{"compound": "clean Al(111)", "system": "ordered monolayer of C6H6O (R-OH → RO* + ½ H2, R = phenyl), 4.15 molecules per nm², 2 per cell", "method": "r2SCAN+rVV10 on rev-vdW-DF2 geometries", "remark": "not checked against measurements; a thicker slab binds a little more weakly", "reaction energy per molecule (from the uncoated surface and the gas, negative if favourable) [eV]": -1.31}
{"compound": "silicon", "space_group": "#227", "system": "nitrogen on the silicon site at the undissociated screw dislocation, Burgers vector 1/2⟨110⟩, line along ⟨110⟩, core structure: glide set, reconstructed with a double period, one defect per 15.4 Å of line", "method": "r²SCAN", "remark": "this method missed its lab check; the clean core has a lower form, which was corrected for", "binding energy to the dislocation (positive if they attract, Fermi level 0.21 eV above the valence band) [eV]": 1.54, "binding energy to the dislocation (positive if they attract, Fermi level 0.57 eV above the valence band) [eV]": 1.54}
{"compound": "(0001)-oriented α-Al₂O₃ with a hydroxylated surface (15.3 bridging OH sites/nm²)", "system": "band of the O-H stretch of hydrogen-bonded OH bonded to two Al (2 modes per cell) at the reacting site before the step O-H* + HfBr4 → O-HfBr3* + HBr, 1.4 nm² cell", "method": "r2SCAN+rVV10", "remark": "such values missed their lab check in r2SCAN+rVV10", "harmonic wavenumber (intensity-weighted mean) [cm-1]": 3583, "harmonic wavenumber with D in place of H [cm-1]": 2608}
{"compound": "the aqueous cleavage of the In-O bond of In(OH)F(H2O)-OIn(OH)2(H2O) (a cluster model of In2O3) by HF2⁻", "system": "3 further explicit waters, etchant at 1 mol/L, a path on which the metal first binds the new group", "method": "r2SCAN-D4/SMD//B3LYP-D4", "remark": "this method missed its lab check; includes the metal's uptake of water; the metal may hold too few waters; forms with a further bridge, which can be much lower, were left out", "Gibbs energy of the first transition state relative to the separated reactants (In-F forms, 25 °C) [kJ/mol]": -59.1, "Gibbs energy of the first intermediate relative to the separated reactants (with the bond whole and a new group other than water on the metal, 25 °C) [kJ/mol]": -100.9, "Gibbs energy of the second transition state relative to the separated reactants (In-F forms, 25 °C) [kJ/mol]": -58.8, "Gibbs energy of the second intermediate relative to the separated reactants (with the bond whole and a new group other than water on the metal, 25 °C) [kJ/mol]": -103.6, "Gibbs energy of the third transition state relative to the separated reactants (In-O breaks, 25 °C) [kJ/mol]": -61.7}
{"compound": "p(2×2) asymmetric-dimer reconstruction of clean Ge(100)", "system": "C atom (in C2H5; bonded to 2 H and C, and to Ge of the surface; one of 2 alike) of the adsorbed product of the step ZnEt* → Zn* + Et* (earlier: ZnEt2 dissociates at its bond to Et), coverage 0.78 per nm²", "method": "PBEsol ΔSCF on r2SCAN+rVV10 geometries", "remark": "not checked against measurements; the product may have lower forms", "core-level C 1s binding-energy shift (relative to C bonded to 3 H and C in gaseous ZnEt2) [eV]": -1.67}
{"compound": "α-quartz SiO2(10-10) with 7.6 vicinal silanols per nm², after adsorbing 1.5 HCl per nm²", "system": "reaction HCl(g) → HCl(surface, split or whole), 1.31 nm² cell", "method": "r2SCAN+rVV10", "remark": "not checked against measurements", "mean reaction energy (from zero up to this coverage) [eV]": -0.43, "mean reaction energy (from 0.8 per nm² up to this coverage) [eV]": -0.46}
{"compound": "Ru", "space_group": "P63/mmc", "system": "F-N pair (F off-centre on a vacant Ru site and interstitial N), 96-site supercell, 4.24 Å apart, sharing 1 host neighbour, F beside 5 Ru, N beside 5 Ru", "method": "r²SCAN", "shortest N-Ru distance [Å]": 1.86}
{"compound": "SiH₃Br on (110)-oriented tetragonal MoSi₂ with a mixed Mo/Si terminating layer", "method": "detailed balance with unit sticking on optB88-vdW//rev-vdW-DF2", "remark": "the same calculation in rev-vdW-DF2 missed its lab check on binding energies", "log10 of the desorption rate constant in s⁻¹ (200 °C)": -1.3, "log10 of the desorption rate constant in s⁻¹ (300 °C)": 1.8, "log10 of the desorption rate constant in s⁻¹ (400 °C)": 3.9}